[r²SCAN with a full core hole] amorphous InGaZnO4 cooled from the melt at 3 K/ps, O atom (neighbours Ga at 1.90 Å (which has 4 O), Ga at 2.06 Å (5 O), In at 2.17 Å (5 O), In at 2.27 Å (5 O); 3.26 Å from the defect) at an O vacancy (charge +2; the missing O was bonded to 1 In, 1 Ga and 2 Zn; nearest metals Zn at 2.1 Å, Zn at 2.2 Å, Ga at 2.2 Å, In at 2.3 Å and Ga at 2.9 Å) (remark: such values missed their lab check; a learned potential made the glass): shift of the onset of the O K-edge absorption (relative to the same atom without the defect) = 0.48 eV, shift of the centroid of the O K-edge absorption (relative to the same atom without the defect) = 0.16 eV